Calculated properties

transition-state theory on HSE06-D3(BJ)//r2SCAN+rVV10 run on Si(111) with a single hydrogen atom chemisorbed on each first-layer silicon atom, etch step (*Si)3Si• + CF4(g) → (*Si)3SiF + CF3(g) (the dangling bond taking F from CF4), in-plane cell area of 1.15 nm² (remark: this method missed its lab check on barriers; semilocal DFT tends to lower or remove radicals' barriers) finished: log base 10 of the number of barrier crossings per second per open site from the gas at 25 °C and 1 Torr = -21.1, log base 10 of the number of barrier crossings per second per open site from the gas at 250 °C and 1 Torr = -10.5, log base 10 of the number of barrier crossings per second per open site from the gas at 600 °C and 1 Torr = -4.7, base-10 logarithm of the first-order rate constant in s⁻¹ for reaction of the adsorbed reactant at 25 °C = -12.7
transition-state theory on ωB97M-V//r2SCAN+rVV10 run on hydroxylated (101) surface of α-cristobalite SiO₂, 4.9 OH nm⁻², all single silanols, reaction O-SiPh(OMe)2* + H2O → O-Si(OH)(OMe)2* + C6H6 (co-reactant's ligand exchange; following O-H* + SiPh(OMe)3 → O-SiPh(OMe)2* + MeOH; the grafted Si is bonded to one O of the surface), surface supercell of 1.63 nm² (remark: r2SCAN+rVV10 missed its lab check on barriers) finished: decadic logarithm of the rate per available site in 1/s, from the gas phase over the barrier, at 1 Torr and 100 °C = -19.5, decadic logarithm of the rate per available site in 1/s, from the gas phase over the barrier, at 1 Torr and 200 °C = -15.1, decadic logarithm of the rate per available site in 1/s, from the gas phase over the barrier, at 1 Torr and 300 °C = -12.1, decadic logarithm of the rate per available site in 1/s, from the gas phase over the barrier, at 1 Torr and 400 °C = -10.1, log₁₀ of the first-order rate constant for reaction from the adsorbed state, in s⁻¹, at 100 °C = -16.9, log₁₀ of the first-order rate constant for reaction from the adsorbed state, in s⁻¹, at 200 °C = -10.7
transition-state theory on r2SCAN+rVV10 run on hydroxylated monoclinic HfO₂(1̄11) with 2.3 terminal and 2.3 bridging OH/nm², reaction Mo(CO)6 → Mo(CO)5* + CO (neutral ligand's displacement), surface supercell of 1.31 nm² (remark: not checked against measurements; the barrier may be largely the molecule's release from another site) finished: decadic logarithm of the rate per available site in 1/s, from the gas phase over the barrier, at 1 Torr and 100 °C = -3.6, decadic logarithm of the rate per available site in 1/s, from the gas phase over the barrier, at 1 Torr and 200 °C = -2.8, decadic logarithm of the rate per available site in 1/s, from the gas phase over the barrier, at 1 Torr and 300 °C = -2.2, decadic logarithm of the rate per available site in 1/s, from the gas phase over the barrier, at 1 Torr and 400 °C = -1.8
transition-state theory on rev-vdW-DF2//r2SCAN+rVV10 run on H-covered Si(001)-2×1, reaction SnH4(g) + H* → SnH3* + H2(g) (exchange with a surface group; the two bonds swap partners) at a surface Ge atom next to Ge, surface supercell of 2.36 nm² (remark: not checked against measurements) finished: decadic logarithm of the rate per available site in 1/s, from the gas phase over the barrier, at 1 Torr and 400 °C = -7.9, decadic logarithm of the rate per available site in 1/s, from the gas phase over the barrier, at 1 Torr and 600 °C = -5.3, decadic logarithm of the rate per available site in 1/s, from the gas phase over the barrier, at 1 Torr and 800 °C = -3.6, decadic logarithm of the rate per available site in 1/s, from the gas phase over the barrier, at 1 Torr and 1000 °C = -2.5, log₁₀ of the first-order rate constant for reaction from the adsorbed state, in s⁻¹, at 400 °C = 0.4